First-principles data

formula	functional	remark	Γex per path for step descent at 25 °C [s⁻¹]	Γex per path for step descent at 100 °C [s⁻¹]	Γex per path for step descent at 250 °C [s⁻¹]	Γex per path for step descent at 400 °C [s⁻¹]
single adatom of Mg at a step of type A (square microfacet) on Pd(111)	transition-state theory on RPBE with PBEsol's prefactor	the same calculation in r2SCAN+rVV10 missed its lab check on barriers; the slab's magnetism may be an artefact; the prefactor is assumed, and may be tenfold off	5.1e+06	7.4e+07	1.5e+09	8.3e+09
a single Fe adatom at a B step (with a triangular microfacet) of Au(111)	transition-state theory on r²SCAN+rVV10	this method missed its lab check on barriers; the prefactor is assumed, and may be tenfold off; only a scale, as the barrier is under 3 kT	4.3e+11	6.2e+11	9.5e+11	1.2e+12
single adatom of Zr at a step of type A (square microfacet) on Ni(111)	transition-state theory on r²SCAN+rVV10 with RPBE's prefactor	this method missed its lab check on barriers; the prefactor is assumed, and may be tenfold off	1.2e+08	8.7e+08	8.1e+09	2.8e+10
a single Mn adatom at an A step (with a square microfacet) of Al(111)	transition-state theory on r²SCAN+rVV10	this method missed its lab check on barriers; the adatom is metastable, as it's lower once it enters or rearranges the surface; the prefactor is assumed, and may be tenfold off; only a scale, as the barrier is under 3 kT	9.5e+11	1.1e+12	1.4e+12	1.5e+12
single Hf adatom at a close-packed step of V(110)	transition-state theory on PBEsol	the same calculation in r2SCAN+rVV10 missed its lab check on barriers; the prefactor is assumed, and may be tenfold off	1.5e+07	1.5e+08	2.1e+09	8.7e+09